- BiS2 (C2/m), neutral S vacancy: r²SCAN+rVV10 change in total cell magnetization due to one vacancy 0.00 Bohr magnetons
- Ca2AuSi3 (Fmmm), neutral Au vacancy: r2SCAN change in total cell magnetization due to one vacancy 0.00 Bohr magnetons
- La4Pt3Te (P63/mmc), neutral Pt vacancy: r2SCAN change in total cell magnetization due to one vacancy 0.00 Bohr magnetons
- Ca6SnO8 (Fm-3m), neutral Ca vacancy: r2SCAN change in total cell magnetization due to one vacancy 2 Bohr magnetons
- Mg2IrCu3 (R-3m), neutral copper vacancy (V_Cu): r2SCAN change in total cell magnetization due to one vacancy 0.00 Bohr magnetons
- bismuth magnesium titanate (Bi2MgTiO6) (R3), neutral bismuth vacancy (V_Bi): r2SCAN change in total cell magnetization due to one vacancy 0.99 Bohr magnetons
- Rb2SbBr5 (I4mm), neutral bromine vacancy (V_Br): r²SCAN+rVV10 change in total cell magnetization due to one vacancy 1 Bohr magnetons
- Hg2BeTe3 (Cmc21), neutral mercury vacancy (V_Hg): r²SCAN+rVV10 change in total cell magnetization due to one vacancy 0.00 Bohr magnetons
- Sc7SiS5 (Cmcm), neutral S vacancy: r2SCAN change in total cell magnetization due to one vacancy 0.00 Bohr magnetons
- CaCoSi2O6 pyroxene, neutral oxygen vacancy (V_O): r²SCAN+U change in total cell magnetization due to one vacancy 0.00 Bohr magnetons
- ScPd2Si (Pnma), neutral palladium vacancy (V_Pd): r2SCAN change in total cell magnetization due to one vacancy 0.00 Bohr magnetons
- YNi4Pt (Cmmm), neutral nickel vacancy (V_Ni): r2SCAN change in total cell magnetization due to one vacancy -0.44 Bohr magnetons